Simulation summary

Task: estimate the RPBE//rev-vdW-DF2 result for the reaction Hf(NH2)Cp2* → Hf(NH2)(Cp)* + (Cp)* on Hf/N-terminated HfN(100) (remark: the top lies below the separated reactants or products).
Answer: activation energy from the adsorbed reactant -0.03 eV

Task: estimate the optB88-vdW//rev-vdW-DF2 result for the reaction AlCpI* → Al(Cp)* + I* on Al-terminated NiAl(100) (remark: the same calculation in rev-vdW-DF2 missed its lab check; an adsorbate's ring lies on the surface, and has nearly left its metal).
Answer: activation energy from the adsorbed reactant 0.17 eV

Q: What does RPBE//rev-vdW-DF2 give for the reaction Al(CH3CH(CH2)CH3)3* → Al(CH3CH(CH2)CH3)2* + CH3CH(CH2)CH3* on Al-terminated θ-CuAl2(001) precovered with 1.6 dmap per nm² (1.83 nm² cell, dmap: 1-dimethylamino-2-propoxide) (remark: the layer rearranges into a higher form than its reference, and a lower one may exist; an adsorbed state may be short-lived; it may split as it lands; the surface itself rearranges; the reactant is unbound in this method, so this means little)?
A: The activation energy from the adsorbed reactant is 0.77 eV.

Task: estimate the optB88-vdW//rev-vdW-DF2 result for the reaction cyclo[CH2CH2CH2CH2CH2]* → cyclo[CH2CH2CH2CH2CH]* + H* on Al/Cu-terminated η2-CuAl(001) (axes b < c < a) (remark: the same calculation in rev-vdW-DF2 missed its lab check).
Answer: activation energy from the adsorbed reactant 1.32 eV and transition-state energy relative to the gas-phase reactant 0.81 eV

Task: estimate the RPBE//rev-vdW-DF2 result for the breakup of surface-bound Mo(C6H6)(CO)3 into adsorbed Mo(C6H6)(CO)2 and CO fragments on the (110) face of molybdenum already carrying 9.1 NH per square nanometer (cell cross-section 1.75 nm^2) (remark: the layer rearranges into a lower form than its reference; the barrier may be too high, as the path starts above the reactants' lowest state; counts from the reactant's rearranged layer; the top may be too high, as its layer is in a higher form than the reactant's).
Answer: activation energy from the adsorbed reactant 1.22 eV

Task: estimate the rev-vdW-DF2 result for the elementary step cyclo[CCHCHCHCH]_ads → cyclo[CCCHCHCH]_ads + H_ads at the Al-terminated Ni2Al3(10-11) surface (remark: this method missed its lab check; the barrier may be far too high, as the path may not begin at the reactant's lowest pose).
Answer: activation energy from the adsorbed reactant 1.36 eV

Task: estimate the r²SCAN+rVV10//rev-vdW-DF2 result for the elementary step CH3CH(CH3)OH* → CH3C(CH3)OH* + H* on O-covered Ru(0001) with 9.8 preadsorbed O atoms per nm² (cell cross-section 1.02 nm^2) (remark: the same calculation in rev-vdW-DF2 missed its lab check on clean surfaces' barriers; the barrier may be too high, as the path starts above the reactants' lowest state; the barrier may be too low, as DFT didn't follow the whole path).
Answer: activation energy from the adsorbed reactant 1.60 eV and transition-state energy relative to the gas-phase reactant 0.14 eV

Task: estimate the RPBE//rev-vdW-DF2 result for the elementary step SiH3CH3* → SiH2CH3* + H* on RuSi(110) (CsCl structure, Ru/Si termination) precovered with 14.4 Si nm⁻² (cell cross-section 0.97 nm^2) (remark: the reactant is unbound in this method, so this means little).
Answer: activation energy from the adsorbed reactant 0.98 eV

Task: estimate the r²SCAN+rVV10//rev-vdW-DF2 result for the reaction Ni(dmap)2* → Ni(dmap)* + dmap* on Ni/Si-terminated NiSi(111) precovered with 10.4 O per nm² (1.54 nm² cell, dmap: 1-dimethylamino-2-propoxide) (remark: the same calculation in rev-vdW-DF2 missed its lab check on clean surfaces' barriers; the surface itself rearranges; the layer rearranges into a lower form than its reference; an adsorbed state may be short-lived; the layer has a lower arrangement that the search missed; the barrier may be far too high, as the path may not begin at the reactant's lowest pose; counts from the reactant's rearranged layer; the top may be too high, as its layer is in a higher form than the reactant's; may include a further rebuilding of the surface; a lower path may have been missed).
Answer: activation energy from the adsorbed reactant 1.82 eV

Task: estimate the r²SCAN+rVV10//rev-vdW-DF2 result for the reaction Al(CH3)2Cl* → Al(CH3)Cl* + CH3* on Al/Sc-terminated Al3Sc(111) precovered with 10.3 Sc per nm² (1.16 nm² cell) (remark: the same calculation in rev-vdW-DF2 missed its lab check on clean surfaces' barriers; the surface itself rearranges; may include the slab's own magnetism; the program warned about an electronic state; an adsorbed state may be short-lived; it may split as it lands; the barrier may be too high, as the path starts above the reactants' lowest state).
Answer: activation energy from the adsorbed reactant 0.77 eV

Task: estimate the optB88-vdW//rev-vdW-DF2 result for the reaction Ir(C2H4)2(acac)* → Ir(C2H4)2* + acac* on Ir(111) precovered with 15.5 Zn per nm² (1.61 nm² cell, acac: acetylacetonate) (remark: the same calculation in rev-vdW-DF2 missed its lab check on clean surfaces' barriers; the barrier may be far too high, as the path may not begin at the reactant's lowest pose; the saddle is mainly another motion than the bond's breaking).
Answer: activation energy from the adsorbed reactant 0.69 eV and transition-state energy relative to the gas-phase reactant -0.37 eV

Q: What does rev-vdW-DF2 give for Rh(hfac)(CO)2* → Rh(CF3C(O)CC(CF3)O)(CO)2* + H* on Rh(211) + 5.6 CH3/nm² (1.78 nm² cell, hfac: hexafluoroacetylacetonate) (remark: this method missed its lab check on clean surfaces' barriers)?
A: The activation energy from the adsorbed reactant is 1.00 eV, the transition-state energy relative to the gas-phase reactant is -0.87 eV and the transition-state energy relative to that on the clean surface, both referenced to the gas phase is 1.76 eV.

Task: estimate the rev-vdW-DF2 result for the elementary step Si2H6* → SiH3SiH2* + H* on the Co/Si-terminated CoSi(100) surface precovered by 2.6 acac nm⁻² (1.56 nm² cell, acac: acetylacetonate) (remark: this method missed its lab check on clean surfaces' barriers; the surface itself rearranges; the layer rearranges into a higher form than its reference, and a lower one may exist; it may split as it lands).
Answer: activation energy from the adsorbed reactant 0.24 eV

Q: What does optB88-vdW//rev-vdW-DF2 give for the reaction Si2H6* → SiH3SiH2* + H* on Si-terminated CoSi2(111) precovered with 3.4 (EtCp) per nm² (1.49 nm² cell) (remark: the same calculation in rev-vdW-DF2 missed its lab check on clean surfaces' barriers; the layer has a lower arrangement that the search missed; the barrier may be too high, as the path starts above the reactants' lowest state; a lower path may have been missed)?
A: The activation energy from the adsorbed reactant is 2.58 eV and the transition-state energy relative to the gas-phase reactant is 2.07 eV.

Task: estimate the r²SCAN+rVV10//rev-vdW-DF2 result for the reaction Ni(CH2CHCH2)2* → Ni(CH2CHCH2)* + CH2CHCH2* on Si-terminated NiSi2(111) precovered with 5.2 CH2CHCH2 per nm² (1.15 nm² cell) (remark: the same calculation in rev-vdW-DF2 missed its lab check on clean surfaces' barriers; the surface itself rearranges; it may split as it lands; the layer has a lower arrangement that the search missed; the layer rearranges into a higher form than its reference, and a lower one may exist; the search may have missed a lower arrangement of the layer).
Answer: activation energy from the adsorbed reactant 0.61 eV

Task: estimate the rev-vdW-DF2 result for the reaction AlH3(N(CH3)3)* → AlH2(N(CH3)3)* + H* on Al-terminated γ-TiAl(110) precovered with 7.3 Br per nm² (1.37 nm² cell) (remark: this method missed its lab check on clean surfaces' barriers; the surface itself rearranges; the layer rearranges into a lower form than its reference; an adsorbed state may be short-lived; it may split as it lands; the layer has a lower arrangement that the search missed; counts from the reactant's rearranged layer; the top may be too high, as its layer is in a higher form than the reactant's; may include a further rebuilding of the surface).
Answer: activation energy from the adsorbed reactant 0.22 eV